Calculated properties

crystal, symmetry, case, method, magnetic moment per atom [Bohr magnetons per atom]
Ni8Si, I4/mmm, -, HSEsol, 0.59
monoclinic Ir₅Pt₃Ni₂, Cm, Cm order with 52% unlike pairs, r2SCAN, 0.18
cubic KMnCl₃, Pm3̄m, -2% biaxial strain in the (111) plane, SCAN+rVV10, 0.00
triclinic C₁₄H₂₀MnN₂O₁₀, P1̄, -, HSE06+D3(BJ), 0.11
FeOI, P2/c, -, AK13, 0.00
VCdI4, C2/m, -, rev-vdW-DF2, 0.50
orthorhombic Ba₂VO₃H, Immm, at 6 GPa, TM, 0.00
MnC2N2S2, C2/m, spins up-up-down, PBEsol+SOC, 0.24
tetragonal FePdSb, P4/nmm, spins parallel, LDA, 0.63
cubic NiAl₂, Fm3̄m, on the lattice of PdAl2, PBEsol, 0.00
tetragonal Ce₂CuO₄, I4/mmm, -, PBEsol, 0.19
HfMnRhFe, P-42m, -, SCAN+rVV10, 1.13
cubic Ni₂CoSn, F4̄3m, -, LDA, 0.00
trigonal CoIr, P3m1, -, HSE06, 1.20
tetragonal W₂CoPt₄Cu, P4/mmm, -, TM, 0.36
monoclinic FeTa₂TeS₅, Cm, -, LDA, 0.23
NbVBr6, Fm-3m, at 2 GPa, r2SCAN, 0.25
rhombohedral LiFeSn₂O₆, R3, spins parallel, DSH, 0.50
hexagonal ZrCo₇, P6̄m2, -, PBEsol, 1.06
tetragonal Mn₅Fe₂Ni₃, P4/mmm, -, OFR2, 2.00
rhombohedral Fe₅Co₂Pt, R3m, on the lattice of Fe5Co2Ni, HISS, 2.39
tetragonal V₂FeCo, P4/mmm, -, LDA, 0.58
orthorhombic FeCo₄Cu₃, Pmmm, +1% biaxial strain in the (100) plane, r2SCAN-L, 1.19
tetragonal CoGaGe, P4/nmm, +1.2% biaxial strain in the (001) plane, rMS-RPBEl, 0.20